Calculated properties

Calculations on Mg4Ge3Se5Te2 (R3m) (on the lattice of Mg4Sn3Se5Te2) with GGA-PBEsol yield a calculated direct gap Eg,dir of 0.790 eV.
With HSE, we obtain for orthorhombic Ba2Bi2O5 (Ima2, orthorhombic) a calculated direct gap Eg,dir of 2.471 eV.
Calculations on monoclinic C6H18Cl4P2Si (P21/c, monoclinic) (at p = 1 GPa) with HSE06+D3 yield a calculated direct gap Eg,dir of 5.655 eV.
Calculations on orthorhombic Al5Ga3N8 (C222, orthorhombic) with mBJ yield a calculated direct gap Eg,dir of 3.704 eV.
Calculations on monoclinic K2Ga2As3 (P21/c, monoclinic) (+0.75% strain applied along the [100] axis) with HSE yield a calculated direct gap Eg,dir of 1.798 eV, an orientationally averaged effective hole mass (harmonic average) of 0.393 m₀, a strain-induced change in total energy of 0.311 meV per atom and a uniaxial stress σ (positive in tension) of 0.499 GPa.
Calculations on cubic PtN2 (platinum dinitride) (Pa-3, cubic) (biaxially strained by +1.6% in the (001) plane) with HISS yield a calculated direct gap Eg,dir of 3.100 eV and an orientationally averaged effective hole mass (harmonic average) of 0.276 m₀.
With sX-LDA, we obtain for tetragonal K5PtAuO2 (P4/mmm, tetragonal) a calculated direct gap Eg,dir of 0.790 eV.
Calculations on tetragonal BaCdAsF (P4/nmm, tetragonal) with GW (G₀W₀@HSE06) yield a calculated direct gap Eg,dir of 1.947 eV.
With HSE, we obtain for Pb3STeSe (C2/m) (-2.4% biaxial strain in the (100) plane) a calculated direct gap Eg,dir of 0.833 eV, an orientationally averaged effective hole mass (harmonic average) of 0.130 m₀, a strain-induced change in total energy of 7.504 meV per atom and an average in-plane stress (tensile positive) of -1.707 GPa.
With r²SCAN, we obtain for rhombohedral CdZn5S6 (R3, rhombohedral) (+4.5% uniaxial deformation along [11-20], cell otherwise fixed) a calculated direct gap Eg,dir of 2.250 eV.
Calculations on rhombohedral Ga3Al4P6As (R3m, rhombohedral) (ε_biax = +3.6% in the (0001) plane, all other strains zero) with HSE yield a calculated direct gap Eg,dir of 2.060 eV, a strain-induced change in total energy of 29.78 meV per atom and an average in-plane stress (tensile positive) of 6.540 GPa.
With r²SCAN, we obtain for orthorhombic Sr2Ta2O7 (strontium pyrotantalate) (Cmc21, orthorhombic) a calculated direct gap Eg,dir of 3.435 eV. When Sr2Ta2O7 (Cmcm) is measured, the band gap is 4.6 eV (powder).
With HSE06+D3, we obtain for As2OS2 (C2/m) a calculated direct gap Eg,dir of 2.234 eV.
Calculations on Cs3K2AgSb2 (R-3m) (-3.6% biaxial strain in the (10-10) plane) with MVS yield a calculated direct gap Eg,dir of 1.927 eV.
Calculations on trigonal HfSn2SSe5 (P3m1, trigonal) with r2SCAN+rVV10 yield a calculated direct gap Eg,dir of 1.241 eV.
Calculations on WMoSSe3 (P21/m) (at 1.5 GPa) with HSE06@PBE yield a calculated direct gap Eg,dir of 1.644 eV.
Calculations on monoclinic ZrTi2S3Se3 (Cm, monoclinic) with r2SCAN+D3(BJ) (remark: doubtful: the gap is so narrow that the bands may be crossed or inverted) yield a calculated direct gap Eg,dir of 0.261 eV.
Calculations on Sc5AgS8 (F-43m) (+1% biaxial strain in the (111) plane, other dimensions held) with HSE yield a calculated direct gap Eg,dir of 2.475 eV, a strain-induced change in total energy of 2.052 meV per atom and an average in-plane stress (tensile positive) of 1.620 GPa.
With HSE, we obtain for cubic CsRbNaYCl6 (F-43m, cubic) (biaxially strained by -2.4% in the (001) plane) a calculated direct gap Eg,dir of 6.494 eV.
With N12-SX, we obtain for trigonal PbZnSnS3 (P3m1, trigonal) (cell parameters taken from PbCdSnS3) a calculated direct gap Eg,dir of 0.884 eV.
With rMGGAC, we obtain for cubic BeHg3S4 (P-43m, cubic) (at p = 1 GPa) a calculated direct gap Eg,dir of 1.553 eV.
With HSE, we obtain for orthorhombic CsMg3ZnPAs2 (Pmm2, orthorhombic) (biaxially strained by -1.5% in the (010) plane) a calculated direct gap Eg,dir of 1.584 eV, an orientationally averaged effective hole mass (harmonic average) of 0.417 m₀ and a median optical transition energy of 4.779 eV.
With WC, we obtain for trigonal InSeI (indium selenide iodide) (P3m1, trigonal) a calculated direct gap Eg,dir of 1.562 eV.
Calculations on orthorhombic Ca3YNP2 (Immm, orthorhombic) (cell parameters taken from Ca3LaNP2) with HSE yield a calculated direct gap Eg,dir of 1.773 eV.
Calculations on tetragonal Cs2InH5 (P4/mmm, tetragonal) (+2% uniaxial deformation along [110], cell otherwise fixed) with HSE yield a calculated direct gap Eg,dir of 2.906 eV, an orientationally averaged effective hole mass (harmonic average) of 0.815 m₀, a strain-induced change in total energy of 0.408 meV per atom and a uniaxial stress σ (positive in tension) of 0.411 GPa.
With LC-ωPBE, we obtain for trigonal SnZn2SeTe2 (P3m1, trigonal) a calculated direct gap Eg,dir of 5.851 eV.
With rev-vdW-DF2, we obtain for BiAs7S12 (Pm) a calculated direct gap Eg,dir of 0.931 eV.
With M05-2X, we obtain for trigonal Cd3Zn3Se5Te (P3m1, trigonal) (biaxially strained by +0.8% in the (0001) plane) a calculated direct gap Eg,dir of 3.786 eV.
Calculations on FePb2C6N6 (P-3) with r2SCAN+rVV10 yield a calculated direct gap Eg,dir of 3.737 eV.
With HSE06+D3(BJ), we obtain for orthorhombic GaAlSe3 (Cmc21, orthorhombic) (biaxially strained by +2.4% in the (010) plane) a calculated direct gap Eg,dir of 2.307 eV.
With SCAN0, we obtain for triclinic CuAgAl2Te4 (P1, triclinic) a calculated direct gap Eg,dir of 1.599 eV.
Calculations on orthorhombic AlIn3N4 (Amm2, orthorhombic) with TPSSh yield a calculated direct gap Eg,dir of 1.045 eV.